Calculated properties

the reaction IrH(CO)₃(g) + e⁻ → IrH(CO)₂⁻(g) + CO(g) was studied in B2GP-PLYP-D3(BJ)//ωB97X-D3(BJ) (remark: not checked against measurements), where its reaction threshold energy from thermochemistry at 0 K equals 0.28 eV. the gas-phase dissociation SiH2Cl2⁻ → SiH2Cl + Cl⁻ was studied in ωB97M-V//ωB97X-D3(BJ) (remark: not checked against measurements), where its energy change on dissociation at 0 K equals 1.44 eV. A palladium atom occupying an aluminum lattice site in wurtzite AlN (P6₃mc, no. 186) (neutral, 3 unpaired electrons, 1e20 defects/cm³, averaged over directions) was studied in r2SCAN + T-matrix and Boltzmann transport (remark: this method missed its lab check; leaves out scattering by the defect's spin or reorientation), where its suppression of the phonon thermal conductivity at room temperature equals 61 % and its Δ(1/κ) at room temperature equals 4.6 m K/kW. A hafnium atom occupying a silicon lattice site in zinc-blende GeSi (ordered model, neutral, 1e20 defects/cm³) was studied in r2SCAN + T-matrix and Boltzmann transport (remark: this method missed its lab check; the real, disordered material conducts heat much less well), where its mode-averaged phonon-defect scattering rate at ν = 0.5 THz equals 0.11 ns⁻¹, its mode-averaged phonon-defect scattering rate at ν = 1 THz equals 2.6 ns⁻¹, its mode-averaged phonon-defect scattering rate at ν = 1.5 THz equals 91 ns⁻¹, its mode-averaged phonon-defect scattering rate at ν = 2 THz equals 140 ns⁻¹, its mode-averaged phonon-defect scattering rate at ν = 3 THz equals 140 ns⁻¹ and its mode-averaged phonon-defect scattering rate at ν = 4 THz equals 91 ns⁻¹. the asymmetric 52.2° grain boundary (3 -4 0)/(2 -11 10) (Σ75) in CsCl-type OsAl was studied in LAK + Landauer transport (remark: the same calculation in r2SCAN missed its lab check on pure metals' clean boundaries), where its AR equals 1.40 fΩ m², its average reflection probability R equals 65.4 % and its area-normalized Landauer conductance equals 0.4675 ×10¹⁵ S/m². Within rev-vdW-DF2, one Pt atom filling a single Ni vacancy 1.4 Å beneath the Al-terminated (100) facet of NiAl is found to have a Pt height above the topmost atoms of the clean surface of -0.90 Å, a distance of Pt from the ideal lattice position of 0.46 Å, a Pt–Al nearest-neighbour distance of 2.49 Å, a Pt–Ni nearest-neighbour distance of 2.90 Å, a Bader charge of the platinum atom of -2.71 e and a maximum host-atom displacement of 0.27 Å. Within optB88-vdW//r2SCAN+rVV10, the reaction [C4H10O3P]H* + MoO2Cl2 → [C4H10O3P]MoOCl2(OH)* at a full inhibitor layer of butylphosphonic acid (bound by BuPO3H2 → PC4H10O3* + ½ H2; 5.7 per nm²) on clean Ru(0001) (1.57 nm² cell) (remark: not checked against measurements; an inhibitor lifts off the surface, over an unknown barrier; an unconfirmed saddle; its electronic state is in doubt; the adsorbed precursor is ionized, so this holds only at about one per cell; the reference layer relaxed to a lower form) is found to have an activation barrier from the adsorbed state of 1.24 eV. the gas-phase reaction Hf(CH3O)3Cp + cyclo[OSiH2OSiH2OSiH2] → Hf(OSiH2OSiH2OSiH2(cyclo[CHCHCHCHCH]))(CH3O)3 (second reactant: a molecular model of a siloxane ring of three Si; surface modeled: silica) was studied in PW6B95-D3(BJ)//ωB97X-D3(BJ) (remark: not checked against measurements; the new group bends back onto the metal, which a surface may not allow), where its enthalpy of reaction at 298 K equals 34.0 kJ/mol. Within r2SCAN+rVV10, one Pt adatom on unsupported graphene with a four-atom hole (a C and its three first neighbours) whose 6 dangling bonds are each passivated by one H (remark: this method missed its lab check) is found to have a binding energy at the most stable site, relative to the free atom (positive = bound) of 3.40 eV, a most favourable site energy per Pt atom relative to bulk Pt of 2.71 eV and an energy of the lowest-energy site referenced to the adatom on the pristine sheet of -1.65 eV. Within LAK on r2SCAN geometries, an In atom (bonded to 6 O at 2.10 to 2.62 Å) in amorphous oxide of In and Zn in the atomic ratio 2:1 (defect-free, quenched sample 1) (remark: such values missed their lab check, which had only other elements; a learned potential made the glass; the sign means little, as η is near 1) is found to have a ¹¹⁵In C_Q of 200 MHz. trigonal Al3 Cu2 (P3̄m1, no. 164) (r2SCAN structure) was studied in HSE, where its resistivity–mean free path product for transport along a, constant-λ approximation equals 13.1 ×10⁻¹⁶ Ω m², its ρλ along the c axis at constant λ equals 15.0 ×10⁻¹⁶ Ω m² and its resistivity scaling figure of merit ρλ (constant-λ approximation, from orientation-averaged σ) equals 13.7 ×10⁻¹⁶ Ω m². tetragonal H5 Li4 Rh1 (I4/mmm, no. 139) was studied in r²SCAN, where its lattice parameter along the a axis equals 6.497 Å and its length of lattice vector c equals 3.914 Å. Within r2SCAN+rVV10, the reaction CH3* + H* → CH4(g) (recombinative desorption) at two top atoms that surface each other across a trough (Ga-CH3 and As-H) on otherwise clean GaAs(110) surface (1.35 nm² cell) is found to have a net charge of the reacting Ga atom from Bader analysis of the transition state of 0.83 e, a net charge of the reacting As atom from Bader analysis of the transition state of -0.62 e, a net charge of the reacting H atom from Bader analysis of the transition state of 0.14 e and a net charge of the reacting C atom from Bader analysis of the transition state of -0.46 e. A Zn atom (bonded to 3 O; to 4 O without the defect; 2.48 Å from the defect) at an O vacancy (charge 0; the missing O was bonded to 1 Ga and 3 Zn; nearest metals Ga at 1.6 Å, Zn at 1.7 Å, Zn at 2.5 Å, Zn at 2.6 Å and Zn at 3.7 Å) in amorphous InGaZnO4 of low density (5.24 g/cm³) was studied in r²SCAN (remark: not checked against measurements; a learned potential made the glass; with the core hole its sign may differ), where its initial-state zinc 1s core-electron binding energy minus its mean value in the film without defects equals 0.58 eV and its defect-induced initial-state shift in the Zn 1s binding energy of the same atom equals 0.83 eV. Within detailed balance with unit sticking on RPBE//rev-vdW-DF2, AlCl3 adsorbed on Rh(111) (remark: the same calculation in rev-vdW-DF2 missed its lab check on binding energies; some starts fell apart, so it may be short-lived) is found to have a log10 k_des (s⁻¹) at 200 °C of 7.1, a log10 k_des (s⁻¹) at 300 °C of 8.6 and a log10 k_des (s⁻¹) at 400 °C of 9.7. Ga on Si's site next to a vacancy of Si in diamond cubic Si (Fd-3m) (charge 0, spin 1/2, about Cs symmetry, nucleus: Si with 3 Si at 2.34 to 2.35 Å, with the most spin) was studied in HSE (remark: the isotropic part lacks core polarization), where its ²⁹Si HFC A_xx (principal value of smallest magnitude) equals -251 MHz, its intermediate-magnitude principal value of the ²⁹Si hyperfine tensor equals -252 MHz and its silicon-29 hyperfine interaction along the principal axis of strongest coupling equals -417 MHz. near-interface H interstitial in Si₄O₅N₂/Si(001) (2.5 Å into the Si from interface 2, bonded to 2 Si at charge +1, bonded to 1 Si at charge -1, Fermi level at the VBM of Si, against H2 molecules) was studied in HISS (remark: one site in one model; not checked against measurements), where its formation energy (q = 0) equals 1.34 eV. Zn/Sn co-substituted wurtzite GaN with cation-site fractions of 4.17% Zn and 4.17% Sn (stress-free, one quasi-random Ga44Zn2Sn2N48 cell) was studied in r2SCAN+rVV10, where its crystal volume per cation-sublattice site equals 22.94 Å³, its lattice constant ratio (c/a) equals 1.628 and its mean internal coordinate u equals 0.3769. A gain peak (mostly the O-H stretch of hydrogen-bonded OH bonded to Si) in the infrared difference spectrum (after less before, reacting groups only, field normal to the surface, 20 cm-1 line width) of the step O-H* + SiPh(OMe)3 → O-SiPh(OMe)2* + MeOH on amorphous SiO₂ with 4.1 OH/nm² (1.5 nm² cell) was studied in r2SCAN+rVV10 (remark: such values missed their lab check in r2SCAN+rVV10; one small patch, and a learned potential made the glass; the product may have lower forms), where its ω_harm equals 3474 1/cm. the gas-phase dissociative electron attachment e⁻ + isoprene → CH3C(CH2)CCH2 + H⁻ (parent molecule: 2-methyl-1,3-butadiene) was studied in ωB97M-V//ωB97X-D3(BJ) (remark: not checked against measurements), where its reaction threshold energy from thermochemistry at 0 K equals 3.47 eV. Within ωB97M-V//ωB97X-D3(BJ), gas-phase fragmentation of the HfCl₃⁻ anion to Cl⁻ and neutral HfCl₂ (remark: not checked against measurements) is found to have an energy change on dissociation at 0 K of 2.80 eV. SiF₄ on fluorinated rutile TiO₂(110) (5.2 terminal F and 5.2 bridging F per nm²) (coverage 0.87 per nm², intact) was studied in r2SCAN+rVV10 (remark: not checked against measurements; depends on the slab's thickness; the surface is metastable, as it has a lower form), where its adsorption energy (negative if bound) equals -0.32 eV. An O atom (bonded to H, and to Al and 2 Ru of the surface) of intact adsorbed OH on bare, unpassivated (110) RuAl (coverage 1.00 per nm²) was studied in r2SCAN on r2SCAN+rVV10 geometries, where its Bader charge on O in the ground state equals -1.40 e, its Bader atomic charge q(O) in the core-hole final state, hole charge counted equals -1.00 e and its adsorbate's uptake of Bader electrons in response to core ionisation (overstates the charge transfer) equals 0.41. gaseous Si(CF3)Cl3 (name: trichloro(trifluoromethyl)silane) was studied in ωB97M-V//ωB97X-D3(BJ), where its Cl 3p character of the excess-electron orbital in the relaxed anion equals 38 %, its Si 3p character of the excess-electron orbital in the relaxed anion equals 28 %, its Si 3s character of the excess-electron orbital in the relaxed anion equals 27 %, its share of the attached electron's orbital in the relaxed anion not accounted for by the isolated atoms' occupied shells equals 5 % and its RMS radius of the excess-electron orbital in the relaxed anion equals 2.0 Å. Within BEEF-vdW on rescaled rev-vdW-DF2 geometries, inward migration of carbon at the stepped (211) surface of iridium (1.4 C atoms/nm², from its most stable site up to 2.15 Å deep to that 2.15 to 4.3 Å deep) is found to have an overall energy barrier without zero-point correction of 2.51 eV. Within r2SCAN on r2SCAN+rVV10 geometries, a free-standing (001) slab of nonpolar orthorhombic (Pbcn) Hf₀.₅Zr₀.₅O₂ with 6 cation layers (indexed on a 5.0 × 5.7 × 5.2 Å cell, Hf and Zr in alternate planes, with 2 H2O taken up on each face per 28 Å² cell) (remark: not checked against measurements; sensitive to the arrangement of H) is found to have an abs(E_vac(top face) − E_vac(bottom face)) of 0.01 eV. Within scalar-relativistic MP2, an isolated He⁰–Na⁰ atom pair (lowest electronic state found, relative to the separate atoms) (remark: not checked against measurements) is found to have a V(r = 0.6 Å) of 56.42 eV, a V(r = 0.7 Å) of 37.88 eV, a V(r = 0.8 Å) of 24.79 eV, a V(r = 0.9 Å) of 16.03 eV, a V(r = 1 Å) of 10.34 eV and a V(r = 1.1 Å) of 6.681 eV. Within HSE, interstitial hydrogen near the 4H-SiC(11̄00)/SiO₂ interface (1.8 Å into the amorphous SiO2 from interface 1, bonded to 1 O at charge +1, bonded to 1 O at charge -1) (remark: one site in one model; the H stays a proton, with its electrons on the stack's own atoms) is found to have a M_tot (spin) for charge state 0 of 1 μB, a shortest bond distance from the H atom, to a neighbouring O, charge state 0 of 0.963 Å, an IAO charge of the H atom, charge state 0 of 0.39 e and a maximum Hirshfeld spin moment on a single atom (C), charge state 0 of 0.56 μB. A vanadium atom occupying a silicon lattice site in 4H-SiC (4H polytype, quasi-cubic (k) Si site, charge +1, no free-carrier scattering, 1e20 defects/cm³) was studied in HSE06 (partly with r2SCAN force constants) + T-matrix and Boltzmann transport (remark: the same calculation in r2SCAN missed its lab check on dopants that give free carriers; from a small supercell, whose images affect the defect strongly), where its average defect scattering rate of 2 THz phonons from mass contrast alone equals 0.050 ns⁻¹, its average defect scattering rate of 3 THz phonons from mass contrast alone equals 0.29 ns⁻¹, its average defect scattering rate of 4 THz phonons from mass contrast alone equals 1.1 ns⁻¹, its average defect scattering rate of 6 THz phonons from mass contrast alone equals 11 ns⁻¹, its average defect scattering rate of 8 THz phonons from mass contrast alone equals 75 ns⁻¹ and its average defect scattering rate of 12 THz phonons from mass contrast alone equals 37 ns⁻¹. Sn-doped orthorhombic Pbcn HfO₂ with 18.8% of cation sites doped (stress-free, one quasi-random Hf26Sn6O64 cell) was studied in r²SCAN (remark: not checked against measurements), where its relative energy (polar Pca2_1 phase = 0) equals -45.0 meV per formula unit. An N atom (bonded to 2 C and Mo; accepting an H bond from O; one of 2 alike) of intact adsorbed Mo(NMe2)4 on amorphous Al₂O₃ with 7.2 OH groups/nm² (coverage 0.90 per nm²) was studied in PBEsol ΔSCF on r2SCAN+rVV10 geometries (remark: its lab check passed, but had no case like this; one small patch, and a learned potential made the glass; the surface is metastable, as it has a lower form; at best metastable, as a reacted form is lower), where its E_B(N 1s) (adsorbate-free surface E_vac = 0, calibrated to one experimental line) equals 403.52 eV. Within B2GP-PLYP-D3(BJ)//ωB97X-D3(BJ), dissociative electron capture by gaseous CF₂BrCF₂Br to give CF₂BrCFBr + F⁻ (parent molecule: 1,2-dibromotetrafluoroethane) (remark: not checked against measurements) is found to have a reaction threshold energy from thermochemistry at 0 K of 1.41 eV.